DFT results

Compound  Symmetry  Theory  Remark  Result
As1 B1 Si2  I-42d, No. 122  RPA@r2SCAN  -  ΔH_f -0.10 eV/atom
ordered Hf0.5Zr0.5S2  P2/m, No. 10  HSE06+D3  -  mean nearest-neighbour (NN) distance of zirconium for a coordination number of 6 2.554 Å
AgCuIn  I4mm  HSEsol  -  mean atomic volume 16.5 A^3/atom
Cu4 Pd1 Sb1  F-43m, No. 216  r2SCAN-L  -  mean atomic volume 14.2 A^3/atom
Cd2 Zr1  Fddd, No. 70  HSE06 hybrid DFT  -  ΔH_f 0.10 eV/atom
Rh2CdAu3Zn6  I4mm  r2SCAN meta-GGA  -  computed E_g 0.00 eV
TiZrSnS6  Cm  rVV10  doubtful: the cell and its end members may not have kept one structure  ΔH_mix relative to TiSn2S6 (C2/m) and TiZr2S6 (C2/m) 9.463 meV per atom
Ge2 Sn1  I41/amd, No. 141  DFT-LDA  -  mean density of states in a window of roughly ±0.2 eV centred on E_F 0.092 states/eV per atom